1. TlInMo2O8 (P-3m1): DFT (r2SCAN) formation energy -1.9 eV per atom
2. Ni4BC (P4/mmm): vdW-DF-cx volume 9 Å³ per atom
3. rhombohedral Zr2GaC (R3m): DFT (PBEsol) lowest optical phonon at the zone centre (negative if imaginary) 104.7 cm⁻¹, resistivity from phonons at 300 K (in the basal plane) 20.46 μΩ cm, resistivity from phonons at 300 K (along c) 121.3 μΩ cm, electron-phonon coupling constant λ 0.417, electrons' mean free path at 300 K 7.206 nm
4. RuRhAl (Cmcm), on the lattice of RuCoAl: hybrid DFT (HSE06) calculated band gap 0.0 eV